GGA-PBE run on Mg₄Ge₂SnSiN₈ (P1) finished: formation energy referenced to the Pc phases of Mg₂GeSiN₄ and Mg₂GeSnN₄ = -0.143 meV per atom